First-principles data

Crystal & System & Functional & Remark & Result \\
\hline
the reaction Ni(iPr-amd)2* → Ni(iPr-amd)* + iPr-amd* on Al/Ni-terminated NiAl(110) precovered with 0.6 iPr-amd per nm² & 1.64 nm² cell, iPr-amd: N,N'-diisopropylacetamidinate & RPBE//rev-vdW-DF2 & the layer rearranges into a higher form than its reference, and a lower one may exist; the barrier may be far too high, as the path may not begin at the reactant's lowest pose; the barrier may be far too high, as the top wasn't joined to the reactant; no saddle, as the path falls straight to the products; the reactant is unbound in this method, so this means little & energy of the proposed path's top above the adsorbed reactant 1.07 eV \\
reaction Ti(CH3)2Cp2* → Ti(CH3)Cp2* + CH3* on Si-terminated C54-TiSi2(111) precovered with 5.5 I per nm² & supercell area of 1.82 nm² & rev-vdW-DF2 & this method missed its lab check on clean surfaces' barriers; the surface itself rearranges; no saddle, and the path may rise further & energy of the proposed path's top above the adsorbed reactant 0.16 eV \\
reaction Al(Me-amd)(CH3)2* → Al(Me-amd)(CH3)* + CH3* on Al-terminated θ-CuAl2(001) & Me-amd: N,N'-dimethylacetamidinate & rev-vdW-DF2 & this method missed its lab check; the barrier may be far too high, as the top wasn't joined to the reactant; no saddle, as the path falls straight to the products & energy of the proposed path's top above the adsorbed reactant 0.57 eV; energy of the proposed path's top relative to the gas-phase reactant -1.20 eV \\
reaction Ir(MeCp)(cod)* → Ir(cod)* + (MeCp)* on Ir(211) precovered with 7.7 CO per nm² & 1.82 nm² cell, cod: 1,5-cyclooctadiene & rev-vdW-DF2 & this method missed its lab check on clean surfaces' barriers; no saddle, and the path may rise further & energy of the proposed path's top above the adsorbed reactant 0.97 eV; energy of the proposed path's top relative to the gas-phase reactant -0.40 eV \\
the reaction Ru(Me-amd)2(CO)2* → Ru(Me-amd)2(CO)* + CO* on Ru(0001) precovered with 1.9 Me-amd per nm² & 1.59 nm² cell, Me-amd: N,N'-dimethylacetamidinate & RPBE//rev-vdW-DF2 & no saddle, as the path falls straight to the products; the reactant is unbound in this method, so this means little & energy of the proposed path's top above the adsorbed reactant 0.34 eV \\
reaction Co(CO)3(NO)* → Co(CO)2(NO)* + CO* on Co/Si-terminated CoSi(100) precovered with 3.4 CO per nm² & supercell area of 1.17 nm² & optB88-vdW//rev-vdW-DF2 & the same calculation in rev-vdW-DF2 missed its lab check on clean surfaces' barriers; an adsorbed state may be short-lived; it may split as it lands; no saddle, as the path falls straight to the products; further bonds break past the saddle & energy of the proposed path's top above the adsorbed reactant 0.06 eV \\
reaction AlH3(N(CH3)3)* → AlH3* + N(CH3)3* on Al-terminated RuAl(100) precovered with 3.1 (Cp) per nm² & supercell area of 1.61 nm² & RPBE//rev-vdW-DF2 & no saddle, and the path may rise further; the reactant is unbound in this method, so this means little & energy of the proposed path's top above the adsorbed reactant 0.28 eV \\
the reaction SiHCl* → SiCl* + H* on Mo/Si-terminated tetragonal MoSi2(110) & - & RPBE//rev-vdW-DF2 & no saddle was found on the path; the top lies below the separated reactants or products & energy of the proposed path's top above the adsorbed reactant 0.05 eV \\
MoCl5* dissociation to MoCl4* + Cl* on Cl/Mo(321) with an initial coverage of 7.2 Cl atoms/nm² & supercell area of 1.11 nm² & RPBE//rev-vdW-DF2 & the layer rearranges into a higher form than its reference, and a lower one may exist; the barrier may be too high, as the path starts above the reactants' lowest state; no saddle was found on the path; the reactant is unbound in this method, so this means little & energy of the proposed path's top above the adsorbed reactant 0.38 eV \\